DFT results

PBEsol run on monoclinic Si6C5Ge (Pm, No. 6), C-site B (B(C)) (site 3 of 5), 1 in 10 finished: DOS near E_F (about ±0.4 eV) = 0.058 states/eV per atom
HISS run on hexagonal W2N (P63/mmc, No. 194), neutral Xe at an interstitial site (Xe(i)), 24-atom cell finished: DOS near E_F (about ±0.4 eV) = 0.251 states/eV per atom
PBEsol run on cubic La6NiSn2 (Fm-3m, No. 225), Ni-site Cu (Cu(Ni)), 1 in 4 finished: DOS near E_F (about ±0.4 eV) = 1.011 states/eV per atom
AM05 run on Ti3Ta2NbRu6 (P4mm) finished: DOS near E_F (about ±0.4 eV) = 1.077 states/eV per atom
HISS run on triclinic PdGeSe4 (P-1, No. 2), Ge-site Ga (Ga(Ge)), 1 in 6 finished: DOS near E_F (about ±0.4 eV) = 0.158 states/eV per atom
HSE06 run on Ti4SnC2P (P-6m2), Sc substituting for Ti (site 2 of 2), 1 in 16 finished: DOS near E_F (about ±0.4 eV) = 0.284 states/eV per atom
r2SCAN+SOC run on TaSn2S4Se2 (C2/m), neutral Se interstitial, 27-atom cell finished: DOS near E_F (about ±0.4 eV) = 0.246 states/eV per atom
N12 run on PdAl (P213), As substituting for Pd, 1 in 16 finished: DOS near E_F (about ±0.4 eV) = 0.226 states/eV per atom